Formula & System & Functional & Remark & Theoretical doped-supercell band gap (filled to empty bands, sampled k-points) [eV] \\
\hline
C-doped Si3Ge (P-4m2, 1.5×10²¹ cm⁻³, 4.17% of Si sites substituted) & ordered alloy, periodic array of neutral dopants, site beside 4 Si, at the undoped r2SCAN lattice, site symmetry -42m, no spin-orbit coupling & LAK on r2SCAN geometries & not checked against measurements; another form is close in energy, and other methods may prefer it & 0.885 \\
β-Ga2O3 (C2/m) with Mo on 1.67% of the Ga sites (6.3×10²⁰ cm⁻³) & periodic array of neutral dopants, site beside 6 O, at the undoped r2SCAN lattice, no spin-orbit coupling & LAK on r2SCAN geometries & not checked against measurements; other states lie between the host-like edges & 0.722 \\
β-Ga2O3 (C2/m) with La on 4.17% of the Ga sites (1.6×10²¹ cm⁻³) & periodic array of neutral dopants, site beside 6 O, at the undoped r2SCAN lattice, site symmetry m, no spin-orbit coupling & HSE06 on r2SCAN geometries & not checked against measurements; other states lie between the host-like edges & 4.173 \\
β-Ga2O3 (space group C2/m) doped with 1.6×10²¹ cm⁻³ B (4.17% substitution on the Ga sublattice) & neutral impurity under periodic boundary conditions, site surrounded by 4 O, site-symmetry group m (C_s), cell held at the undoped r2SCAN lattice, without spin-orbit coupling & r2SCAN & not checked against measurements; another form is close in energy, and other methods may prefer it; other states lie between the host-like edges & 2.849 \\
Sb-doped β-Ga2O3 (C2/m, 1.67% of Ga sites substituted, 6.3×10²⁰ cm⁻³) & neutral impurity under periodic boundary conditions, site surrounded by 6 O, site-symmetry group m (C_s), cell held at the undoped r2SCAN lattice, without spin-orbit coupling & r2SCAN & not checked against measurements; another form is close in energy, and other methods may prefer it & 1.017 \\
Ia-3 phase of In2O3 with lutetium incorporated at 3.12% of its indium sites (9.5×10²⁰ dopants per cm³) & dopants: neutral and periodic, site neighbors: 6 O, lattice: undoped r2SCAN, site symmetry: 2, SOC: off & TASK on r2SCAN geometries & not checked against measurements; another form is close in energy, and other methods may prefer it & 2.757 \\